DFT results

Calculations on TlGaCu2S4 (I-42m) with DFT-PBEsol yield a VRH shear modulus G of 28.42 GPa, a VRH-averaged elastic modulus E of 75.81 GPa, a single-crystal elastic constant C11 of 99.12 GPa, a single-crystal elastic constant C12 of 64.36 GPa, a single-crystal elastic constant C13 of 64.94 GPa and a single-crystal elastic constant C33 of 97.77 GPa.